Computed values

formula  system  functional  remark  absolute IR intensity A per cell (E-field perpendicular to the surface) [km/mol]
α-cristobalite SiO2(101) with 4.9 single silanols per nm²  band of the O-H stretch of weakly hydrogen-bonded OH bonded to Si (the 3rd highest in wavenumber of 3 such; one mode per cell) at the reacting site after the step O-H* + HfI4 → O-HfI3* + HI, 1.6 nm² cell  rev-vdW-DF2  not checked against measurements; the product may have lower forms  130